rVV10 predicts that C5H10N2O5 (space group C2/c) (at 0.5 GPa) has an average electron effective mass of 8.08 m0.
HSE gives Cd3PbSe2Te2 (space group Fmm2) an average electron effective mass of 0.27 m0.